Crystal & Symmetry & System & Theory & Remark & Result \\
\hline
substitutional indium (In_Hf) near the interface in an amorphous HfO2-on-InGa3Zn2O8 stack, both layers amorphous & - & 1.8 Å into the amorphous HfO2 from interface 1, at a site bonded to 6 O & TASK & one site in one model; a metastable level in HSE06; involves a charge at which the stack's own anions bond to each other; the same calculation in HSE06 missed its lab check & (+1/0) charge transition level above the VBM of amorphous InGa3Zn2O8 1.16 eV \\
breaking of the In-N bond in a cluster model of InN, In(OH)2(H2O)-NHIn(OH)2(H2O), on reaction with HCl in the aqueous phase & - & 3 further explicit waters, etchant at 1 mol/L, its parts already together, a path on which the metal first binds the new group & ωB97M-V/C-PCM//B3LYP-D4 & this method missed its lab check; the change with temperature is unreliable; the metal has fewer neighbors than in many solids, so may react far more easily than its film; the metal may hold too few waters; ωB97M-V's barriers on metals are below measured ones; forms with a further bridge, which can be much lower, were left out & base-10 logarithm of the per-bond Eyring rate in s⁻¹ at 80 °C and a pre-associated etchant concentration of 1 mol L⁻¹ 3.4 \\
SiH2Cl2(a) → SiH2Cl(a) + Cl(a) on Si-terminated NbSi2(10-12) predosed to a coverage of 16.9 Nb atoms/nm² & - & 1.53 nm² cell & harmonic transition-state theory on rev-vdW-DF2 & this method missed its lab check on clean surfaces' barriers; the layer has a lower arrangement that the search missed; the surface itself rearranges; the layer is metastable; further bonds break past the saddle & log10 of the reactive sticking coefficient at 300 °C 0.0 \\
a single V adatom on TiN(111), with a full layer of O in the places of the next N & - & - & rev-vdW-DF2 & the same calculation in r2SCAN+rVV10 missed its lab check on metal adatoms; functionals disagree on its spin; an idealized termination & E_ads (vs. isolated atom, negative = bound) -4.651 eV \\
amorphous phase of Al3O3N & - & reaction Al-N + HCl → Al-Cl + H-N of one molecule with one Al-N bond, at one 1.87 Å bond picked for a low transition state, with the attacked Al bonded to 2 O and 2 N, and the leaving N to 4 Al at angles of 82°, 110° and 156° to the bond & r2SCAN+rVV10 & a learned potential made the glass; other bonds change too; the molecule falls apart with no barrier & change in zero-point energy on reaction (from the free molecule and the empty glass) 0.16 eV \\
PtSi & No. 62 & isolated 1.79 nm thick (001) slab, 24 atomic layers, both faces Si-terminated and cut 0.66 Å above the next Pt layer & DFT-r2SCAN & not checked against measurements & excess energy with respect to bulk at 0 K 0.167 eV per atom; excess energy per unit nominal surface area at 0 K 1.58 J/m2 \\
AlH(CH3)Cl* → AlH(CH3)* + Cl*, Al/Cu-terminated η2-CuAl(001), axes b < c < a & - & - & rev-vdW-DF2 & this method missed its lab check & activation energy (Ea) relative to the adsorbed reactant state 0.43 eV; apparent activation energy relative to the gas-phase reactant -1.63 eV \\
TiO2(101) (anatase, clean surface) & - & C atom (bonded to O and 2 C) of intact adsorbed hexafluoroacetylacetone (enol), coverage 0.86 per nm² & r2SCAN ΔSCF on r2SCAN+rVV10 geometries & its lab check passed, but had no case like this; at best metastable, as a reacted form is lower & C 1s binding energy (referenced to the vacuum level of the adsorbate-free surface, calibrated to one measured line) 291.96 eV \\
amorphous In-Ga-Zn oxide (In:Ga:Zn = 3:2:1) & - & Ga atom (neighbours O at 1.84, 1.85 and 1.87 Å; nearest metal In at 2.89 Å; 1.88 Å from the defect) with the most spin in its sphere at an O vacancy with one H 3.4 Å away (charge 0; as H on metal; the missing O was bonded to 2 In and 2 Ga; the metals nearest to the vacant site are Ga at 1.9 Å, In at 2.0 Å, Zn at 2.2 Å, Ga at 2.9 Å and Zn at 3.7 Å) & LAK on r2SCAN geometries & a learned potential made the glass; this form is never the stable one in HSE06 & site-projected s spin magnetisation (PAW sphere) 0.073 electrons; on-site p spin magnetisation within the PAW radius 0.077 electrons; d contribution to the atomic spin moment inside the PAW sphere 0.012 electrons \\
indium zinc oxide (amorphous, 1 In per 2 Zn) & - & O atom (bonded to 1 In and 3 Zn; 2.67 Å from the defect) at an O vacancy (charge 0; the missing O was bonded to 2 In and 2 Zn; nearest metals Zn at 1.7 Å, In at 2.1 Å, In at 2.1 Å, Zn at 2.7 Å and Zn at 3.3 Å) & HSE06 on r2SCAN geometries & such values missed their lab check; a learned potential made the glass; it may ionize in a larger cell & ¹⁷O quadrupolar coupling constant C_Q -2.07 MHz \\
SiH3Cl* → SiH3* + Cl* on a CoSi(100) slab (Co/Si-terminated) with a preadsorbed Cp coverage of 1.9 nm⁻² & - & 1.56 nm² cell & rev-vdW-DF2 & this method missed its lab check on clean surfaces' barriers; it may split as it lands; the barrier may be too high, as the path starts above the reactants' lowest state & activation energy (Ea) relative to the adsorbed reactant state 0.60 eV \\
Cu & No. 225 & brittle cleavage along a (111) sheet of In solutes occupying Cu lattice sites, 6.03 In per nm² or 1 per 3 primitive cells of the plane, neutral cell, cut between atomic planes 2.06 Å apart, with In in the crystal before cleaving & DFT-r2SCAN & - & net Bader charge of indium 0.41 e; closest In-Cu contact 2.527 Å; expansion perpendicular to the sheet 0.34 Å \\
diamond cubic Si & Fd-3m & Sb on Si's site next to Te on Si's site, net spin 1 μB at charge +2 and 0 μB at charge +1 & HISS & it has rearranged away from the named sites; the pair isn't bound at some charges & mass-weighted atomic displacement between the relaxed +2 and +1 charge states 11.77 amu^½ Å; largest atomic displacement between the +2 and +1 charge states 0.84 Å \\
In-Ga-Zn oxide (amorphous, 2:1:3 metal atomic ratio) & - & O atom (bonded to 2 In and 1 Zn; 3.43 Å from the defect) at an O vacancy holding two H (charge 0; as two H on metals; the missing O was bonded to 1 Ga and 3 Zn; nearest metals Zn at 1.9 Å, Zn at 2.0 Å, Zn at 2.5 Å, Ga at 3.2 Å and Zn at 3.3 Å) & DFT-r2SCAN & not checked against measurements; a learned potential made the glass; with the core hole its sign may differ & initial-state ΔBE(O 1s) vs. the O mean in the defect-free film -0.26 eV; ΔEB(O 1s, initial state) with respect to the same site in the defect-free cell 0.23 eV \\
LaF3(0001) & - & ligand transfer F* + AlCl(CH3)2 → Cl* + AlF(CH3)2, which hands Cl to a top La atom (originally bonded to 9 F; already with 1 Cl in place of as many F), 1.33 nm² cell & r2SCAN+rVV10 & not checked against measurements; other bonds change too; the ligand ends on another atom & ΔE (most strongly bound state found → separated products) 1.96 eV \\
BaTiO3-based perovskite alloy with 1 La on the Ba sublattice and 1 Sc on the Ti sublattice per 8 formula units & - & one quasi-random cell, stress-free & r2SCAN+rVV10 & not checked against measurements & energy measured from the phase-separated perovskites 0.875 BaTiO3 + 0.125 LaScO3 -14.9 meV per formula unit \\